{"compound": "silicon", "space_group": "Fd-3m", "system": "Hf_Si at the 60° perfect dislocation, Burgers vector 1/2⟨110⟩, line along ⟨110⟩, glide plane (111), core structure: glide set, with a 5/7 ring and its core atoms paired along the line, one defect per 15.4 Å of line", "method": "r²SCAN", "nearest-neighbor distance of Hf at the dislocation core, charge state 0 [angstrom]": 2.56, "Loewdin partial charge of the hafnium atom at the dislocation core, for overall defect charge 0 [e]": 0.42, "distance of the lowest-energy site from the dislocation core centre, charge state 0 [angstrom]": 1.5, "excess Voronoi volume of its most stable site in the clean dislocation core, for charge state 0 [%]": 2.6}
{"compound": "cubic diamond (carbon)", "system": "migration of the In_{C}–V_{C} pair, path: the lowest for long-range travel, charge -2", "method": "GGA-PBEsol", "remark": "depends on the cell's size; the same calculation in r2SCAN missed its lab check", "minimum eigenvalue of ΔPij = Pij(saddle) − ⟨Pij(ground state)⟩, averaged over orientations, P being the elastic dipole tensor (positive for expansion) [eV]": -22.1, "ΔP2 (ΔP1 ≤ ΔP2 ≤ ΔP3), principal values of the saddle-point elastic dipole minus the orientation-averaged ground-state dipole, positive = expansive [eV]": 23.7, "highest principal value of the activation elastic dipole tensor (saddle point minus orientation-averaged ground state, positive for expansion) [eV]": 49.2}